DFT results

HISS predicts that the (110) surface of Sc2ZrZn (space group P4/mmm) (9.0 Å film) (remark: doubtful: it includes the strain energy of another functional's geometry) has a specific surface energy of 1.3 J m-2.

BEEF-vdW gives hexagonal TiNbGe(10-10) (space group P-62m, No. 189) (17.8 Å thin film) (remark: doubtful: it includes the strain energy of another functional's geometry) a specific surface energy of 2.2 J m-2.

EAM (force field) gives the (001) surface of Ag4Cu3 (space group C2/m) (15.1 Å film) a specific surface energy of 1.0 J m-2.

HSE06 gives trigonal Cu2FeAlO4(11-20) (space group P-3m1, No. 164) (7.0 Å thin film) (remark: doubtful: it includes the strain energy of another functional's geometry) a specific surface energy of 1.1 J m-2.